Calculated properties

Compound; Space group; Case; Theory; Remark; Result
Co8NiB2Si4; No. 121; neutral Ni on the Co site (NiCo), 30-atom cell, from the pure elements; SOGGA; doubtful: it includes the strain energy of another functional's geometry; E_f -0.03 eV
Sr2Cu3Al6 intermetallic; No. 189; -; GGA-PBEsol; -; atomic volume 19.5 Å^3/atom
ZrAg3S4 (zirconium silver sulfide); No. 215; neutral vacancy on the Ag sublattice (VAg), 32-atom cell, from the pure elements; r²SCAN; -; E_f 1.45 eV
Cs2PtHgBr6 (cesium platinum mercury bromide); No. 139; (100) face, 3.9 Å film; r²SCAN; -; "mean nearest-neighbour distance 2.682 Å; separation of the film's two opposite outermost atomic planes 3.510 Å; shortest interatomic distance 2.449 Å"
Ti8AlC4 (titanium aluminum carbide); No. 12; neutral Al on the C site (AlC), 26-atom cell, from the pure elements; r²SCAN; -; E_f 5.62 eV
TiNb14Al; P4/mmm; neutral Ti-on-Nb antisite (site 2 of 5), 32-atom cell, from the pure elements; r²SCAN+SOC; -; E_f 0.11 eV
Rb4HfTe4 (rubidium hafnium telluride); No. 121; P at the Te position (PTe), 1 in 16; HSE; -; "a-axis lattice constant 7.526 Å; c-axis length 14.72 Å; mean nearest-neighbor distance dNN of the dopant site 2.462 Å; change in average atomic volume -0.857 %"
Y3PtAuAgIn3; No. 143; -; HSE; -; electronic density of states near the Fermi level (within about 0.4 eV) 0.346 states/eV per atom
ReI3; P21/m; W substituting for Re (7-fold site), 1 in 6; r²SCAN+rVV10; -; "total magnetization of the cell 1 μ_B; highest spin magnetic moment among all atomic sites 0.459 μ_B"
Cu3Sn; P63/mmc; Mo substituting for Sn, 1 in 6; r²SCAN+rVV10; -; substitutional energy 2.24 eV
Nb2Cr3Co; R-3m; neutral Co-on-Nb antisite, 24-atom cell; TM; -; "electronic density of states near the Fermi level (within about 0.4 eV) 1.164 states/eV per atom; spin polarization around the Fermi energy -2.08 %; total magnetization of the cell 7.377 μ_B; highest spin magnetic moment among all atomic sites 1.360 μ_B"
ScZn2 intermetallic; No. 189; neutral vacancy on the Sc sublattice (VSc), 27-atom cell; r²SCAN; -; electronic density of states near the Fermi level (within about 0.4 eV) 0.573 states/eV per atom